| Compound | Space group | Case | Functional | RPBE formation energy with respect to the mixture of competing phases [meV per atom] |
|---|---|---|---|---|
| SrAg6Al4Ge2O12 | C2/m, no. 12 | compare: mixture | RPBE against the same mixture relaxed again | 27 |
| Ni5O4S | P63/mmc, no. 194 | compare: mixture | RPBE against the same mixture relaxed again | 54 |